1. perovskite modification of LaLuO₃, epitaxial (001) film, +2% in-plane biaxial strain, P21/m symmetry, axes apc ≤ bpc: PBEsol on r²SCAN+rVV10 geometries (remark: not checked against measurements) average oxygen Born charge along a -2.70 e, bb component of the Born effective charge tensor averaged over O sites -2.52 e, average dynamical effective charge of oxygen in the c direction -2.71 e
2. rutile TiO2 with 1 Ta for Ti and 1 N for O in 16 formula units, lowest arrangement found, stress-free, space group Cm, the ideal rutile cell's axes a ≤ b: PBEsol on r²SCAN+rVV10 geometries (remark: not checked against measurements) average oxygen Born charge along a -3.11 e, bb component of the Born effective charge tensor averaged over O sites -3.11 e, average dynamical effective charge of oxygen in the c direction -3.77 e, average nitrogen Born charge along a -3.61 e, bb component of the Born effective charge tensor averaged over N sites -3.61 e, average dynamical effective charge of nitrogen in the c direction -4.42 e
3. perovskite modification of KNbO₃, SG R3m, σij = 0, pseudocubic a ≤ b ≤ c: PBEsol on r²SCAN+rVV10 geometries (remark: not checked against measurements; one mode may be slightly unstable) average oxygen Born charge along a -3.05 e, bb component of the Born effective charge tensor averaged over O sites -3.05 e, average dynamical effective charge of oxygen in the c direction -3.05 e
4. perovskite modification of PbTiO₃, (001) film at +3% biaxial strain, space group Pmc21, pseudocubic axes a ≤ b: PBEsol on r²SCAN+rVV10 geometries (remark: not checked against measurements; functionals give different space groups) average oxygen Born charge along a -3.00 e, bb component of the Born effective charge tensor averaged over O sites -3.00 e, average dynamical effective charge of oxygen in the c direction -3.30 e
5. Zr-doped anatase TiO₂ (2 Zr replacing Ti per 8 f.u.), SQS, no configurational averaging, zero stress, space group: P1̄, axes: ideal anatase cell, a ≤ b: PBEsol on r²SCAN+rVV10 geometries (remark: not checked against measurements) average oxygen Born charge along a -3.13 e, bb component of the Born effective charge tensor averaged over O sites -3.11 e, average dynamical effective charge of oxygen in the c direction -2.73 e
6. RP-phase Ba₂ZrO₄, fully relaxed, space group I4/mmm, axes of the ideal Ruddlesden-Popper cell with a ≤ b: PBEsol on r²SCAN+rVV10 geometries (remark: not checked against measurements; functionals give different space groups) average oxygen Born charge along a -2.75 e, bb component of the Born effective charge tensor averaged over O sites -2.75 e, average dynamical effective charge of oxygen in the c direction -2.80 e
7. perovskite CaTiO3, (001) film clamped to the lattice of SrRuO3, space group Pmn21, pseudocubic axes a ≤ b: PBEsol on r²SCAN+rVV10 geometries (remark: not checked against measurements) average oxygen Born charge along a -2.80 e, bb component of the Born effective charge tensor averaged over O sites -2.80 e, average dynamical effective charge of oxygen in the c direction -3.06 e
8. TiO₂:Sc,H (rutile, 1 Sc_Ti + 1 H_i in 8 f.u.), energetically most favorable arrangement found, stress-free (P1), referred to the ideal rutile cell with a ≤ b: PBEsol on r²SCAN+rVV10 geometries (remark: not checked against measurements) average oxygen Born charge along a -2.86 e, bb component of the Born effective charge tensor averaged over O sites -2.90 e, average dynamical effective charge of oxygen in the c direction -3.37 e, average hydrogen Born charge along a 0.82 e, bb component of the Born effective charge tensor averaged over H sites 0.49 e, average dynamical effective charge of hydrogen in the c direction 0.40 e
9. Sr-doped, O-deficient anatase TiO₂ (1 Sr_Ti + 1 V_O in 16 f.u.), zero-stress geometry in Pm, lowest-energy atomic arrangement found, directions of the perfect anatase cell, taking a ≤ b: PBEsol on r²SCAN+rVV10 geometries (remark: not checked against measurements) average oxygen Born charge along a -3.09 e, bb component of the Born effective charge tensor averaged over O sites -2.94 e, average dynamical effective charge of oxygen in the c direction -2.73 e